DFT results

Within r²SCAN+rVV10, Mo at the coincidence interface between Rh(111) and bilayer graphene (minimum-energy site, area per solute 0.81 nm², surface cells matched 13:16, θ = 13.9°, ε_graphene = -1.6% and -1.6%) (remark: an idealized interface, with no sites tried inside the graphene) is found to have a shortest Mo-Rh distance from the solute of 2.59 Å, a net Bader charge of the Mo solute of 1.14 e, a Hirshfeld magnetic moment of the Mo solute of 0.00 Bohr magnetons and a Voronoi cell volume of the Mo solute of 13.2 Å^3.